{"compound": "an O vacancy with 2 La in place of 2 Hf beside it near the interface of amorphous HfO2 on amorphous In3GaZn2O8", "system": "0.1 Å into the amorphous HfO2 from interface 1", "method": "HISS", "remark": "one site in one model; a metastable level in HSE06; the same calculation in HSE06 missed its lab check", "defect level (+2/+1) above EV of a-In3GaZn2O8 [eV]": 1.79, "defect level (+1/0) above EV of a-In3GaZn2O8 [eV]": 1.09}
{"compound": "Sn replacing In, plus added H, near the interface of an amorphous Al2O3 layer on amorphous In3GaZn2O8", "system": "0.0 Å from interface 1 on the amorphous Al2O3 side", "method": "r2SCAN", "remark": "one site in one model; one charge is only metastable; the glass itself may hold the carrier; the same calculation in HSE06 missed its lab check", "defect level (+2/0) above EV of a-In3GaZn2O8 [eV]": 2.01, "defect level (+1/0) above EV of a-In3GaZn2O8 [eV]": 1.44}